PBEsol ΔSCF on r2SCAN+rVV10 geometries predicts that a surface Ga atom (bonded to 3 O, and to F of the adsorbate; 0.3 Å below the adsorbate-free surface's top heavy atom; one of 2 alike) beside reacted SiF4 (split into F3Si (on Ga and O) and F (on Ga)) on pristine (010) facet of β-phase Ga$_2$O$_3$ (coverage 0.73 per nm²) (remark: its lab check passed, but had no case like this; the surface is metastable, as it has a lower form; its calibration, in a metal, may not carry over; other products may be lower) has a Ga 2p3/2 binding energy (referenced to the vacuum level of the adsorbate-free surface, calibrated to one measured line) of 1123.38 eV.